compound, system, theory, remark, forward activation barrier from the adsorbed reactant [eV], reverse barrier referenced to the products adsorbed separately [eV]
HCHO* → HCO* + H* on Ir(111) at a MeCp precoverage of 1.9 nm⁻², 1.61 nm² cell, rev-vdW-DF2, this method missed its lab check on clean surfaces' barriers; the saddle is mainly another motion than the bond's breaking, 0.14, 0.69